Computed values

crystal  method  remark  0 K bond dissociation energy [eV]
gas-phase dissociation BMe2(NEtMe) → BMe2 + NEtMe  PBE0-D3(BJ)//ωB97X-D3(BJ)  not checked against measurements  5.05
gas-phase dissociation GaMe2(OEt) → GaMe2 + OEt  PBE0-D3(BJ)//ωB97X-D3(BJ)  not checked against measurements; a structure keeps a stray imaginary mode  3.84
reaction RhF(NH2)(g) → Rh(NH2)(g) + F(g)  r2SCAN-D4//ωB97X-D3(BJ)  not checked against measurements; a ground state's spin is unsure  4.42
gas-phase dissociation In(C5Me5)Me → InMe + C5Me5  ωB97M-V//ωB97X-D3(BJ)  not checked against measurements  0.94